Calculated properties

We ran RPBE//r2SCAN+rVV10 on the reaction 2 N(surface) + 3 H2O(g) → 3 O(surface) + 2 NH3(g) on β-Si3N4 (10-10) facet modified from the bare state by swapping out 2 N for 3 O at a coverage of 6.0 swaps per nm² (simulation cell with a 1.32 nm² cross-section parallel to the surface) (remark: not checked against measurements; the slab may be too thin) and found that its integral reaction energy at this coverage, averaged from zero coverage is -4.73 eV and its interval-averaged reaction energy (coverage from 4.5/nm² to the current coverage) is -1.23 eV.
When the reaction 1/2 F2(g) → F(surface) on F adsorbed on clean GaN(10-10), coverage 12.2 nm⁻² (simulation cell with a 0.99 nm² cross-section parallel to the surface) is calculated with rev-vdW-DF2//r2SCAN+rVV10 (remark: not checked against measurements; a rebuilt layer, which a real surface needn't reach), the integral reaction energy at this coverage, averaged from zero coverage is -3.11 eV and the interval-averaged reaction energy (coverage from 6.1/nm² to the current coverage) is -3.09 eV.